Calculated properties

Crystal & Space group & System & Method & Static k value \\
\hline
Ga$_{3}$GeCN$_{3}$ & Pm & at p = 4.5 GPa & PBEsol & 11 \\